When BaCdO₂ (Pnma) is calculated with r2SCAN, the net spin moment is 0.00 μB/atom.
We ran r2SCAN on ZnGaAlO₄ (P4₃22) and found that its net spin moment is 0.00 μB/atom.
When SiO₂ (Pm3̄m) is calculated with r2SCAN0, the net spin moment is 0.00 μB/atom.
We ran r2SCAN on Y₃Ti₅N₈ (R3̄m) and found that its net spin moment is 0.00 μB/atom.
When Li₃Rh₂Bi₂ (R3m) is calculated with r2SCAN, the net spin moment is 0.00 μB/atom.
When Ni₂Co₃O₈ (C2/m) is calculated with r2SCAN, the net spin moment is 0.00 μB/atom.
When La₇InTa₈O₈N₁₆ (Cm) is calculated with HSE06, the net spin moment is 0.00 μB/atom.
We ran HSE06 on Ga₂Si₂O₇ (C2/c) and found that its net spin moment is 0.00 μB/atom.